Calculated properties

We ran DFT (PBEsol) on tetragonal Sr4Hf3RuO12 (space group P4/mmm) (fixed Ba4Hf3RuO12 cell) and found that its total magnetic moment per atom is 0.08 μB/atom.